Computed values

We ran LC-ωPBE-D3(BJ)/SMD//B3LYP-D4 on the cleavage of the Si–Br bond in the SiH₂(SiH₃)–Br cluster model of halogen-etched silicon by OH⁻ in aqueous solution (3 more waters included explicitly, 1 mol dm⁻³ etchant, proceeds directly with no adduct) (remark: this method missed its lab check; no saddle was found, so a constrained structure stands in for it) and found that its free-energy barrier from the separated reactants for Si–O bond formation and Si–Br bond cleavage with hydrogen transfer at 25 °C is 32.5 kJ mol⁻¹.